Computed values

r2SCAN+rVV10 run on Fm-3m SrO(100) on C2/c Y2MoO6(010) finished: work of separation = 1.04 J/m², shortest distance across = 2.30 Å, interface dipole = -2.84 eV
r2SCAN+rVV10 run on LaZn₅ (10-10)/Ga₂AsP (001) [zincblende (100)] interface (remark: this method failed a lab check: work of separation) finished: work of separation = 1.90 J/m²
r2SCAN+rVV10 run on GdNbO₄ (010)/Y₂MoO₆ (010) interface finished: work of separation = 2.47 J/m², shortest distance across = 2.26 Å, interface dipole = -0.114 eV
r2SCAN+rVV10 run on Au (111)/SrS (100) interface, lattice match 2 (remark: this method failed a lab check: work of separation) finished: work of separation = 0.840 J/m²